PdNiSi(10-10) slab (P-62m, No. 189), 21.2 Å thick film by PET-OMat-S (machine-learned potential) -> surface energy per unit area 1.67 J m-2
WRuO4(010) slab (Cmmm, No. 65), 6.8 Å thick film by DFT (PBEsol) -> surface energy per unit area 1.24 J m-2
ZrSi2 (Cmcm), (001) surface, 11.0 Å film by r2SCAN meta-GGA (remark: doubtful: it includes the strain energy of another functional's geometry) -> surface energy per unit area 1.53 J m-2
NbRuCoAl(110) slab (P4mm, No. 99), 6.5 Å thick film by DFT (PBE) (remark: doubtful: it includes the strain energy of another functional's geometry) -> surface energy per unit area 1.78 J m-2
epsilon-tantalum nitride(10-10) slab (P-62m, No. 189), 16.6 Å thick film by revPBE (remark: doubtful: it includes the strain energy of another functional's geometry) -> surface energy per unit area 2.51 J m-2
Nb2CN (R-3m), (11-20) surface, 6.3 Å film by SevenNet-0 (machine-learned potential) -> surface energy per unit area 2.05 J m-2
PbSn(100) slab (Pmma, No. 51), 11.8 Å thick film by DFT (PBEsol) -> surface energy per unit area 0.52 J m-2
C40 tantalum disilicide(0001) slab (P6422, No. 181), 6.6 Å thick film by DFT (PBE) (remark: doubtful: it includes the strain energy of another functional's geometry) -> surface energy per unit area 2.31 J m-2